Zr3Ti2Si3 (space group P63/mcm) was studied in GGA-PBE, where its average DOS within approximately ±0.4 eV of the Fermi level equals 0.590 states/eV per atom.
Si substituting for Al in AlB2P3 (space group Cmc21) (1 in 12) was studied in GGA-PBE, where its cell parameter a equals 10.34 angstrom, its unit-cell parameter b equals 5.946 angstrom, its c-axis length equals 5.591 angstrom, its doped-site bond distance d_avg, averaged over the 4 nearest neighbours equals 2.312 angstrom and its ΔV/V (per-atom volumes) equals -0.399 %.
Within GGA-PBE, the (010) YSc2In2N5 surface (space group Immm) (t_film = 9.3 Å) is found to have an E_vac − E_VBM of 3.63 eV.
Within PBE+D3(BJ), the (100) NaZnP surface (space group P4/nmm) (t_film = 12.0 Å) is found to have an electron affinity (EA) of 2.90 eV.
The (100) surface of MnFe5 (space group P2/m) (4.8 Å film) was studied in MACE-MPA-0 (machine-learned potential), where its surface energy σ equals 2.74 J/m^2.
InGaSe2 (space group Cm) was studied in PBE+D3(BJ), where its CBM effective mass equals 0.09 m0.
Within GGA-PBE, a freestanding sheet of BiSbSe3 (space group R3m) (1L) is found to have a calculated band gap of 0.72 eV.
Within GGA-PBE, ordered Si0.5Ge0.5 (space group R3m) is found to have an E_form of 0.02 eV atom⁻¹.